Simulation summary

Task: estimate the r2SCAN result for Ag2GaSr6 (space group Fmmm, no. 69).
Answer: Sr–Ag nearest-neighbor distance 3.34 Å and Sr–Ga nearest-neighbor distance 3.35 Å

Task: estimate the r2SCAN result for Ga8Ir3Yb3 (space group Immm, no. 71).
Answer: Ir–Ga nearest-neighbor distance 2.52 Å, Yb–Ir nearest-neighbor distance 2.99 Å and Yb–Ga nearest-neighbor distance 3.00 Å